Calculated properties

As<sub>3</sub>KNa (space group Fmmm, #69)
functional: DFT-HSE06
computed least direct gap: 0.64 eV
computed band gap with spin-orbit coupling: 0.32 eV
computed least direct gap with spin-orbit coupling: 0.62 eV

Lu<sub>7</sub>O<sub>12</sub>Y (space group I2<sub>1</sub>2<sub>1</sub>2<sub>1</sub>, #24)
functional: DFT-HSE06
computed least direct gap: 5.36 eV
computed band gap with spin-orbit coupling: 5.33 eV
computed least direct gap with spin-orbit coupling: 5.33 eV

trigonal ErK<sub>3</sub>O<sub>8</sub>V<sub>2</sub>
functional: DFT-HSE06
remark: 4f levels left out
computed least direct gap: 5.10 eV

baddeleyite-type lutetium oxyfluoride
functional: DFT-HSE06
computed least direct gap: 6.55 eV
computed band gap with spin-orbit coupling: 6.43 eV
computed least direct gap with spin-orbit coupling: 6.52 eV

Br<sub>4</sub>MnRbTl (space group P2<sub>1</sub>/m, #11)
functional: DFT-HSE06
computed least direct gap: 4.66 eV
computed band gap with spin-orbit coupling: 4.31 eV

Br<sub>6</sub>Cs<sub>2</sub>Li<sub>2</sub>Pb (space group C2/m, #12)
functional: DFT-HSE06
computed least direct gap: 4.67 eV
computed band gap with spin-orbit coupling: 3.84 eV
computed least direct gap with spin-orbit coupling: 4.12 eV

LiScPaSe4 (space group Imma)
functional: DFT-HSE06
computed least direct gap: 1.74 eV

beta-zinc orthoarsenite
functional: DFT-HSE06
computed least direct gap: 5.15 eV
computed band gap with spin-orbit coupling: 5.15 eV

Fe<sub>8</sub>O<sub>12</sub>Si (space group P2<sub>1</sub>/m, #11)
functional: DFT-HSE06
computed least direct gap: 1.46 eV

Na3B6O10Br (space group Pnma)
functional: DFT-HSE06
computed least direct gap: 6.15 eV
computed band gap with spin-orbit coupling: 6.08 eV

Al<sub>2</sub>CTe (space group I-42d, #122)
functional: GW (G0W0 from r2SCAN)
computed least direct gap: 1.72 eV
quasiparticle weight at valence top: 0.78
quasiparticle weight at conduction bottom: 0.80
computed band gap with spin-orbit coupling: 1.60 eV
computed least direct gap with spin-orbit coupling: 1.60 eV

CsAcTe4 (space group P4/nbm)
functional: r2SCAN+rVV10
computed least direct gap: 1.45 eV
computed band gap with spin-orbit coupling: 0.74 eV

ordered RaBr<sub>0.5</sub>Cl<sub>1.5</sub> (space group P-4m2, #115)
functional: DFT-HSE06
computed least direct gap: 6.10 eV
computed band gap with spin-orbit coupling: 5.87 eV
computed least direct gap with spin-orbit coupling: 5.95 eV

Li<sub>3</sub>MgO<sub>6</sub>Rh<sub>2</sub> (space group C2/m, #12)
functional: DFT-HSE06
computed least direct gap: 0.98 eV

KHgAuSe2 (space group P2/c)
functional: DFT-HSE06
computed least direct gap: 2.60 eV
computed band gap with spin-orbit coupling: 1.97 eV
computed least direct gap with spin-orbit coupling: 2.56 eV

Ga<sub>3</sub>MnNa<sub>3</sub>O<sub>8</sub> (space group R-3m, #166)
functional: DFT-HSE06
computed least direct gap: 4.19 eV

CeCs<sub>2</sub>O<sub>8</sub>P<sub>2</sub> (space group P-3m1, #164)
functional: DFT-HSE06
computed least direct gap: 3.20 eV
computed band gap with spin-orbit coupling: 3.11 eV

Cr<sub>4</sub>MnTe<sub>8</sub>Zn (space group F-43m, #216)
functional: DFT-HSE06
computed least direct gap: 1.05 eV

CuKS<sub>2</sub>SeTh (space group Cmcm, #63)
functional: DFT-HSE06
computed least direct gap: 2.78 eV
computed band gap with spin-orbit coupling: 2.74 eV
computed least direct gap with spin-orbit coupling: 2.77 eV

Fe<sub>2</sub>ScSi<sub>2</sub> (space group Pbcm, #57)
functional: DFT-HSE06
computed least direct gap: 0.37 eV

Cs<sub>2</sub>I<sub>6</sub>NaRh (space group Fm-3m, #225)
functional: DFT-HSE06
computed least direct gap: 1.45 eV
computed band gap with spin-orbit coupling: 1.25 eV
computed least direct gap with spin-orbit coupling: 1.40 eV

NaLi2BeF6 (space group C2/c)
functional: DFT-r2SCAN
computed least direct gap: 2.15 eV

BaSrNbWO6 (space group F-43m)
functional: DFT-HSE06
computed least direct gap: 0.88 eV

BaPb2O2Te (space group P21/m)
functional: DFT-HSE06
computed least direct gap: 2.30 eV
computed band gap with spin-orbit coupling: 1.97 eV
computed least direct gap with spin-orbit coupling: 2.11 eV

MnS2O6F2 (space group P-3)
functional: DFT-HSE06
computed least direct gap: 6.49 eV

AuBiGd<sub>2</sub>O<sub>6</sub> (space group P-1, #2)
functional: DFT-HSE06
computed least direct gap: 1.79 eV
computed band gap with spin-orbit coupling: 1.71 eV

CaRb<sub>2</sub>Se<sub>4</sub>U (space group P2/m, #10)
functional: DFT-HSE06
computed least direct gap: 2.51 eV

IrLa<sub>2</sub>O<sub>6</sub>Sr (space group P2<sub>1</sub>/c, #14)
functional: DFT-HSE06
computed least direct gap: 1.62 eV

N<sub>7</sub>NaP<sub>4</sub> (space group Pmn2<sub>1</sub>, #31)
functional: DFT-HSE06
computed least direct gap: 5.89 eV
computed band gap with spin-orbit coupling: 5.80 eV

C<sub>4</sub>CaO<sub>12</sub>Zn<sub>3</sub> (space group R32, #155)
functional: DFT-HSE06
computed least direct gap: 6.20 eV
computed band gap with spin-orbit coupling: 6.00 eV

FeC6N2H4Br2 (space group Pmc21)
functional: DFT-HSE06
computed least direct gap: 2.39 eV

K2Tl2SnBr6 (space group C2/m)
functional: DFT-HSE06
computed least direct gap: 3.22 eV
computed band gap with spin-orbit coupling: 2.91 eV
computed least direct gap with spin-orbit coupling: 2.99 eV